With LAK on r²SCAN geometries, we obtain for a Ga atom (bonded to 5 O; 3.53 Å from the defect) at interstitial H (charge -1; as H on metal; nearest metals Zn at 1.6 Å, In at 2.1 Å, Zn at 2.8 Å, In at 3.0 Å and Ga at 3.3 Å) in InGaZnO<sub>4</sub> (amorphous) (remark: such values missed their lab check; a learned potential made the glass; usually not the lowest form at this charge) a ⁷¹Ga quadrupolar coupling constant C_Q of 11.7 MHz.